Calculated properties

r²SCAN+rVV10//rev-vdW-DF2 predicts that the surface reaction MoCl4* + B* ⟶ MoCl3* + BCl* on the Mo(321) slab (remark: the same calculation in rev-vdW-DF2 missed its lab check; a lower path, on which other bonds change too, may exist; a reactant or product has no intact minimum) has a barrier height from the separately adsorbed reactants of 1.15 eV.

rev-vdW-DF2 gives the reaction RuCp2* + O* → Ru(Cp)* + cyclo[CH(O)CHCHCHCH]* on Ru(0001) (remark: this method missed its lab check; the path may rise further; only an estimate, as no saddle converged) a barrier height from the separately adsorbed reactants of 1.29 eV.